Calculated properties

Task: estimate the r2SCAN+U result for LiTl2Pu3O12 in C2/m.
Answer: computed E_g (direct) 1.22 eV and bandgap calculated with spin–orbit coupling (SOC) 0.82 eV

Task: estimate the r2SCAN meta-GGA result for Ca2Ni3Si5 in Ibam, No. 72.
Answer: closest Ni–Si contact distance 2.31 Å and closest Ca–Si contact distance 2.88 Å

Task: estimate the r2SCAN meta-GGA result for Sc3NiRh2 in P4/mmm, No. 123.
Answer: closest Sc–Ni contact distance 2.74 Å and closest Sc–Rh contact distance 2.77 Å

Task: estimate the r2SCAN meta-GGA result for ZrPtCuAl in F-43m.
Answer: electronic density of states N(E_F) with SO coupling 0.32 per eV per atom and atomization energy per atom with SOC 5.35 eV atom⁻¹

Q: What does HSE06 hybrid DFT give for Ac2SeO6 in Fm-3m, No. 225?
A: The computed E_g (direct) is 4.71 eV, the bandgap calculated with spin–orbit coupling (SOC) is 4.71 eV and the computed SOC-corrected minimum direct gap is 4.71 eV.

Q: What does r2SCAN meta-GGA give for AgSe2O5 in Pbcn, No. 60?
A: The electron band mass is 4.70 mₑ.

Q: What does r2SCAN+rVV10 give for C6H16Br6N4O4Re in P-1, No. 2?
A: The electric field gradient V_zz at Re is 1.78 ×10²¹ V/m², the η of the EFG at Re is 0.65, the magnitude of e²qQ/h at the Re site is 83.4 MHz and the highest ν_NQR(Re) is 23.4 MHz.

Task: estimate the r2SCAN meta-GGA result for NaYGe2O6 in C2/c.
Answer: computed E_g (direct) 4.35 eV

Q: What does r2SCAN+rVV10 give for CH4Co2O7P2 in C2/c, No. 15?
A: The mean Bader effective charge Q_B of Co is 1.45 e, the mean Bader effective charge Q_B of H is 0.36 e, the mean Bader effective charge Q_B of C is -1.34 e, the mean Bader effective charge Q_B of P is 3.68 e and the mean Bader effective charge Q_B of O is -1.48 e.

Q: What does r2SCAN meta-GGA give for InGa6 in P4/nbm?
A: The smallest gallium–gallium separation d_min is 2.54 Å and the closest In–Ga contact distance is 3.13 Å.

Q: What does r2SCAN+rVV10 give for Rb2NaGaSb2 in Ibam, No. 72?
A: The G is 11.3 GPa, the Young's modulus is 28.6 GPa, the Poisson's ratio is 0.27, the ρ_calc is 4.12 g/cm³, the inverse volume compressibility is 20.3 GPa and the A_U is 0.70.

Q: What does r2SCAN+rVV10 give for Ca3Ru in Cmcm, No. 63?
A: The mean Bader effective charge Q_B of Ca is 1.04 e and the mean Bader effective charge Q_B of Ru is -3.13 e.

Task: estimate the HSE06 hybrid DFT result for Na3ReF8 in I4/mmm, No. 139.
Answer: computed energy band gap 3.91 eV

Task: estimate the r2SCAN+rVV10 result for MgTe in P4_2/mnm, No. 136.
Answer: band gap pressure coefficient 103 meV/GPa, computed V(dE_g/dV) -3.42 eV, computed hydrostatic deformation potential of the lowest direct gap (dE/d ln V) -3.42 eV and inverse volume compressibility 33.2 GPa

Task: estimate the r2SCAN meta-GGA result for Ac2MgSnO6 in P2_1/c, No. 14.
Answer: formation energy -3.07 eV atom⁻¹

Task: estimate the r2SCAN+rVV10 shifted to the HSE06 gap result for LiBrO4·3H2O in P63mc.
Answer: n_∞ 1.61, electronic contribution to the dielectric constant 2.59, n at 589 nm 1.63, Δn(λ → ∞) 0.032, birefringence at 589 nm 0.032 and Abbe coefficient 56